DFT results

## In₂PAs in P1, Ge replacing P (site 3 of 3), sublattice concentration 1/6
PET-MAD-S 1.6 (machine-learned potential) results
substitution energy: 1.40 eV

## face-centered cubic palladium, neutral interstitial Pd, 27-atom host supercell, chemical potentials taken from the elemental phases
PBE results
remark: doubtful
formation energy E_f: 5.99 eV

## Sc₃InN₄ in R3̄m
AM05 results
calculated largest energy gap near the Fermi level: 0.570 eV
calculated highest occupied to lowest unoccupied eigenvalue gap: 0.570 eV

## LiIn₂(0001) surface in P3̄m1, film thickness 7.2 Å
PBE+D3(BJ) results
remark: doubtful: the k-mesh, or the interpolation on it, may be too coarse
vacuum work function: 4.11 eV

## CdZn₄S₄Se in R3m
PET-MAD-S 1.6 (machine-learned potential) results
formation energy: -0.93 eV/atom

## Li2CdMn3O8 in R-3m, Mg substituting for Li, 1 in 4
r2SCAN results
total magnetic moment per cell: 19 Bohr magnetons
largest atomic spin magnetic moment: 2.729 Bohr magnetons

## InAlZnO₄ in R3m
PBE results
volume: 11.6 Å^3/atom

## Sn₂SiGeO₈ in Imm2
MS2 results
remark: doubtful: it includes the strain energy of another functional's geometry
enthalpy of mixing ΔH_mix from the I41md end members SnGeO₄ and SnSiO₄: 2.930 meV per atom